Simulation summary

Al4Sb3N (space group P-43m); DFT-r2SCAN; mass density 4.384 g/cm3; mean NN distance 2.251 angstrom; length of lattice vector a 5.693 angstrom; mean nearest-neighbour (NN) separation for aluminum 2.010 angstrom
Al5GaAs3I3 (space group #8); rVV10; mass density 3.839 g/cm3; mean NN distance 2.573 angstrom; length of lattice vector a 16.41 angstrom; cell length b 4.060 angstrom; length of lattice vector c 10.91 angstrom; interaxial angle β in the conventional cell 105.4 degrees
MgHgTe2 (space group #115); DFT-PBEsol; mass density 5.882 g/cm3; mean NN distance 2.794 angstrom; avg. distance from Mg to its 4 NNs 2.784 angstrom; avg. distance from Hg to its 4 NNs 2.821 angstrom
CdZn3SO3 (space group Pm); DFT-PBEsol; mass density 5.472 g/cm3; mean NN distance 2.026 angstrom; length of lattice vector a 5.474 angstrom; cell length b 3.464 angstrom; length of lattice vector c 6.221 angstrom; interaxial angle β in the conventional cell 91.70 degrees
ZnCdTe2 (space group #26); DFT-PBEsol; mass density 5.817 g/cm3; mean NN distance 2.673 angstrom; avg. distance from Cd to its 4 NNs 2.800 angstrom; avg. distance from Zn to its 4 NNs 2.639 angstrom
Al12AgAu3 (space group #229); DFT-PBE; mass density 6.355 g/cm3; mean NN distance 2.868 angstrom; length of lattice vector a 8.115 angstrom; avg. distance from Ag to its 12 NNs 2.868 angstrom; avg. distance from Au to its 12 NNs 2.869 angstrom
Zr4GaAl3 (space group #47); DFT-PBE; mass density 5.569 g/cm3; mean NN distance 2.980 angstrom; length of lattice vector a 3.053 angstrom; cell length b 6.086 angstrom; length of lattice vector c 8.275 angstrom; avg. distance from Zr to its 12 NNs 3.008 angstrom
Ca4Se3O (space group #221); DFT-PBEsol; mass density 3.735 g/cm3; mean NN distance 2.843 angstrom; length of lattice vector a 5.685 angstrom; avg. distance from Se to its 6 NNs 2.843 angstrom; avg. distance from O to its 6 NNs 2.843 angstrom
ScGa2PO7 (space group #8); DFT (LDA); mass density 4.332 g/cm3; mean NN distance 1.710 angstrom; length of lattice vector a 6.468 angstrom; cell length b 7.645 angstrom; length of lattice vector c 5.365 angstrom; interaxial angle β in the conventional cell 108.9 degrees
bcc W; DFT-r2SCAN (remark: doubtful); mass density 19.11 g/cm3; vs measured: density 19.3 g/cm³ (bulk)
Al4NiAg3 (space group #166); DFT-PBE; mass density 6.472 g/cm3; mean NN distance 2.745 angstrom; length of lattice vector a 5.770 angstrom; length of lattice vector c 13.09 angstrom; avg. distance from Ag to its 12 NNs 2.815 angstrom; avg. distance from Ni to its 12 NNs 2.815 angstrom
SrCaRu2O6 (space group #121); DFT-PBEsol; mass density 6.122 g/cm3; mean NN distance 2.065 angstrom; length of lattice vector a 5.420 angstrom; length of lattice vector c 7.863 angstrom; avg. distance from Sr to its 12 NNs 2.752 angstrom; avg. distance from Ca to its 12 NNs 2.743 angstrom
Cs5RbO6 (space group #44); DFT-PBEsol; mass density 4.717 g/cm3; mean NN distance 2.192 angstrom; length of lattice vector a 6.301 angstrom; cell length b 12.81 angstrom; length of lattice vector c 7.381 angstrom; avg. distance from Cs to its 6 NNs 2.961 angstrom
Li8PNH2 (space group I-4); DFT-PBEsol; mass density 1.207 g/cm3; mean NN distance 1.964 angstrom; length of lattice vector a 5.087 angstrom; length of lattice vector c 10.90 angstrom; avg. distance from N to its 8 NNs 2.092 angstrom; avg. distance from P to its 8 NNs 2.402 angstrom
Na2TaNbO6 (space group #146); DFT-r2SCAN; mass density 5.813 g/cm3; mean NN distance 2.006 angstrom; length of lattice vector a 5.481 angstrom; length of lattice vector c 13.70 angstrom; avg. distance from Na to its 6 NNs 2.465 angstrom
Sr4Li4Al3Sn (space group #156); DFT-PBEsol; mass density 2.902 g/cm3; mean NN distance 3.061 angstrom; length of lattice vector a 5.059 angstrom; length of lattice vector c 14.92 angstrom; avg. distance from Sn to its 3 NNs 2.926 angstrom; avg. distance from Al to its 3 NNs 2.906 angstrom
γ-Si3N4; DFT-PBEsol; mass density 4.010 g/cm3; mean NN distance 1.807 angstrom; length of lattice vector a 7.746 angstrom; avg. distance from Si to its 4 NNs 1.846 angstrom; vs measured: density 4.03 g/cm³ (γ, spinel), a = 7.8 Å (γ, powder, X-ray diffraction)
MnCoAs (space group #189); DFT-PBE; mass density 8.119 g/cm3; mean NN distance 2.386 angstrom; length of lattice vector a 6.109 angstrom; length of lattice vector c 3.584 angstrom; avg. distance from As to its 9 NNs 2.464 angstrom
Si3Ge5 (space group #215); DFT-r2SCAN; mass density 4.258 g/cm3; mean NN distance 2.415 angstrom; length of lattice vector a 5.588 angstrom; avg. distance from Si to its 4 NNs 2.411 angstrom; avg. distance from Ge to its 4 NNs 2.425 angstrom
HfZrGe2O8 (space group Cm); DFT-PBEsol; mass density 5.839 g/cm3; mean NN distance 1.842 angstrom; length of lattice vector a 12.03 angstrom; cell length b 3.863 angstrom; length of lattice vector c 7.148 angstrom; interaxial angle β in the conventional cell 111.6 degrees
Al4SbPAs2 (space group #6); DFT-PBEsol; mass density 3.594 g/cm3; mean NN distance 2.447 angstrom; length of lattice vector a 5.735 angstrom; cell length b 4.063 angstrom; length of lattice vector c 8.141 angstrom; interaxial angle β in the conventional cell 90.02 degrees
MgCdAl3GaO8 (space group #160); DFT-PBEsol; mass density 4.784 g/cm3; mean NN distance 1.949 angstrom; length of lattice vector a 5.854 angstrom; length of lattice vector c 14.57 angstrom; avg. distance from Ga to its 6 NNs 2.004 angstrom; avg. distance from Al to its 6 NNs 1.937 angstrom
Zr4CN3 (space group Pm-3m); DFT-PBEsol; mass density 7.223 g/cm3; mean NN distance 2.292 angstrom; length of lattice vector a 4.584 angstrom; avg. distance from N to its 6 NNs 2.292 angstrom; avg. distance from C to its 6 NNs 2.292 angstrom
Zn3HgTe4 (space group #215); DFT-PBEsol; mass density 6.383 g/cm3; mean NN distance 2.659 angstrom; length of lattice vector a 6.180 angstrom; avg. distance from Hg to its 4 NNs 2.789 angstrom; avg. distance from Zn to its 4 NNs 2.640 angstrom